Crystal & Symmetry & System & Method & Remark & Result \\
\hline
Ru(0001), with a full layer of H in fcc hollows & - & surface Ru atom (bonded to 2 H and 9 Ru, and to S of the adsorbate; 0.1 Å above the adsorbate-free surface's top heavy atom; one of 2 alike) beside intact adsorbed SO2, coverage 0.99 per nm² & RPBE ΔSCF on r2SCAN+rVV10 geometries & a bond of the surface opens & E_B(Ru 3d5/2) (E_F = 0, calibrated to one experimental line) 279.82 eV; Ru 3d5/2 BE shift from the substrate signal -0.18 eV \\
hexagonal La2O3(0001) hydroxylated to 10.0 OH groups/nm² & - & Hf atom (in C7H12HfNO; bonded to O, N and 5 C, and to 3 O of the surface) of the adsorbed product of the step O-Hf(C5H5)(NMe2)2* + H2O → O-Hf(C5H5)(NMe2)(OH)* + HNMe2 (earlier: HfCp(NMe2)3 binds at O-H and loses NMe2 as HNMe2), coverage 0.83 per nm² & r2SCAN ΔSCF on r2SCAN+rVV10 geometries & not checked against measurements; one of several forms of this termination; the surface is metastable, as it has a lower form; the product may have lower forms; a little less sure, as it converged slowly; less sure for a transition metal in a compound & binding-energy shift of the Hf 4f7/2 photoemission line relative to the Hf site bonded to 3 N and 5 C in the gas-phase HfCp(NMe2)3 precursor -0.71 eV; final-state (screening) part of the Hf 4f7/2 shift (relative to Hf bonded to 3 N and 5 C in gaseous HfCp(NMe2)3) -0.76 eV \\
a-GaZnO (Ga:Zn = 1:5) & - & Zn atom (with a share of the trapped electrons; neighbours O at 1.93, 1.97 and 2.16 Å; nearest metal Zn at 2.38 Å; 1.95 Å from the defect) at an O vacancy (charge 0; the missing O was bonded to 5 Zn; nearest metals Zn at 1.9 Å, Zn at 2.0 Å, Zn at 2.1 Å, Zn at 2.4 Å and Zn at 2.6 Å) & r²SCAN & such values missed their lab check; a learned potential made the glass & ⁶⁷Zn quadrupole coupling constant (C_Q) 23.2 MHz; asymmetry η_Q of the quadrupole coupling tensor 0.46 \\
transition state for the gas-phase ligand-exchange reaction TaH2(CH3)Cl2 + SiH4 → TaH3Cl2 + SiH3CH3 & - & singlet path & ωB97X-D3(BJ) & - & length of the breaking Ta–C bond 2.41 Å; bond order (Mayer) of the Ta–C bond undergoing cleavage 0.41; length of the breaking Si–H bond 1.86 Å; bond order (Mayer) of the Si–H bond undergoing cleavage 0.25; Ta-H distance (forming bond) 1.78 Å; MBO(Ta···H) for the bond being formed 0.65 \\
fluorine-terminated m-HfO2(-111) with a F surface density of 18.3 nm⁻² & - & etch step *HfF4 + HF(g) → *HfF4-F + H (on 1 O) (HF splitting its H-F bond), at a site where one Hf atom starts bonded to O at 1.96, O at 1.98, O at 2.22, F at 2.01, F at 2.05, F at 2.14, F at 2.34 Å, 1.31 nm² cell & r2SCAN+rVV10 & not checked against measurements; the surface is metastable, as it has a lower form & activation energy E_a, referenced to the adsorbed state 1.26 eV; E_TS relative to the separated reactants 0.44 eV; reverse barrier (from the adsorbed state) 0.45 eV \\
migration of the complex of substitutional Cu and a vacancy on Ru sites along the Σ3 (111) symmetric tilt grain boundary about [1-10] in CsCl-structured RuAl & - & - & PBEsol & not checked against measurements & point-defect segregation energy from bulk RuAl (negative if exothermic) -0.95 eV \\
tetragonal ZrSiO4 & I4_1/amd, no. 141 & complex formed by Al on the Si site and an O vacancy, charge +2, spin 1/2, about C1 symmetry, nucleus: O with 2 Zr at 2.18 to 2.24 Å and 1 O at 2.45 Å, with the most spin & HSE06 & - & ¹⁷O hyperfine coupling (A_xx + A_yy + A_zz)/3 -40.9 MHz; A_dip(¹⁷O) (A∥ = A_iso + 2A_dip) -133 MHz; C_Q(¹⁷O) -16.0 MHz; asymmetry of the EFG tensor 0.20; ∫(ρ↑ − ρ↓) dV over the atom's Voronoi cell 0.935 electrons; s-orbital spin population in the atom's PAW sphere 0.012 electrons \\
hexagonal Zr & P6_3/mmc, no. 194 & bound vacancy–carbon pair, vacancies in equilibrium, under 1 bar each of CH4 and H2, if no compound forms & r²SCAN & not checked against measurements; a site further from the vacancy may bind it more & log10 of the carbon solubility (atoms per host atom) at 100 °C -11.7; log10 of the carbon solubility (atoms per host atom) at 400 °C -3.8 \\
cubic Co & Fm-3m, no. 225 & atomic carbon adsorbed on the (111) surface, unreconstructed, with the B step (close-packed, with a triangular microfacet), on the vicinal (332) surface with terraces 11.3 Å wide, one C per 7.3 Å of step, with C in the terrace's middle, in an hcp hollow, bonded to 3 Co of the terrace & PBEsol & - & height relative to the unrelaxed terrace 0.96 Å; shortest C-Co interatomic distance 1.76 Å \\
adsorbate-free Cu(110) surface & - & ordered monolayer of the phosphonic acid C6H7O3P (R-PO(OH)2 → RPO3H* + ½ H2, R = phenyl) & optB88-vdW on rev-vdW-DF2 geometries & not checked against measurements; a thicker slab binds a little more weakly; a small difference, which magnifies errors; at one density or more, a proton has passed between the heads, so the equation gives their average form & reaction energy ΔE_r per molecule inserted into the monolayer (from 3.72 to 4.46 molecules/nm², negative if downhill) -1.8 eV \\
trigonal Ta2N & P-31m, no. 162 & Pt on the Ta site, rich limits set by the pure elements or spontaneous vacancies, ignoring other compounds & r²SCAN & not checked against measurements & solution energy of Pt under Ta-rich conditions, relative to bulk Pt 2.45 eV; solution energy of Pt under N-rich conditions, relative to bulk Pt 0.90 eV \\
cubic CoSi & P2_13, no. 198 & isolated 3.07 nm thick (100) slab, 56 atomic layers, both faces Co/Si-terminated and cut 1.32 Å above the next Co/Si layer & r²SCAN & this method missed its lab check on elements' work functions; magnetic here, unlike the bulk, perhaps spuriously & work function Φ 4.79 eV \\
zinc-blende CdTe & - & complex formed by I on the Te site and a Cd vacancy, charge -1, atom: Cd with 3 Te at 2.81 to 2.82 Å and 1 I at 2.98 Å, 3.0 Å from the defect & r2SCAN ΔSCF & such values missed their lab check, which had only other elements & Cd 3d core-level shift relative to the perfect crystal 0.02 eV; initial-state term of ΔE_B(Cd 3d) (defective minus perfect crystal) -0.04 eV; screening contribution to the Cd 3d binding-energy shift with respect to the pristine crystal 0.06 eV \\
B-Nb2O5 & C2/c & Ce on Nb's site, with the pure elements as reservoirs & rev-vdW-DF2 with HSE06 band edges & not checked against measurements & formation energy ΔE_f with the Fermi level at the center of the bandgap 0.26 eV; favored charge state for the Fermi level at the gap center -1 e \\
HCOOH adsorbed on Rh(211) precovered with 1.7 acac per nm² & - & 1.78 nm² cell, acac: acetylacetonate & rev-vdW-DF2 & this method missed its lab check on clean surfaces & adsorption energy (negative values indicate binding) -0.94 eV \\
Hf0.5Zr0.5O2/SiO2 on Si(001) & - & O atom (bonded to 2 Si at 1.62 to 1.69 Å with an angle of 140°; 3.4 Å from the defect's centre; 1.0 Å into the amorphous SiO2 from the Si/SiO2 interface at the channel's upper face) at a Si dangling bond (backed by three Si) (charge -1; 0.2 Å into the Si from the Si/SiO2 interface at the channel's upper face) in a stack & PBEsol ΔSCF on HSE06 geometries & atoms' shifts narrowly missed their lab check; one small model of the interface & O 1s CLS vs. the average BE in the interior of the defect-free a-SiO2 layer atop the channel -1.12 eV; initial-state part of the O 1s shift relative to the mean line inside the amorphous SiO2 on the channel's upper face without the defect -0.36 eV; final-state part of the O 1s CLS referenced to the defect-free amorphous SiO2 mean line on the channel's upper face -0.76 eV \\